Crystal	Space group	Theory	Number of 3d electrons per chromium atom in filled states	Mean energy of the filled chromium 3d states measured from the Fermi level [eV]	Number of 3p electrons per aluminum atom in filled states	Mean energy of the filled aluminum 3p states measured from the Fermi level [eV]
hexagonal intermetallic Ca2CrAl3	No. 194	r2SCAN meta-GGA	5.0	-1.97	2.7	-2.36